| Formula | Space group | Method | Mean atomic volume [A^3/atom] |
|---|---|---|---|
| Ba₁₆O₁₅Cl | Im3̄m | r²SCAN0 | 21.6 |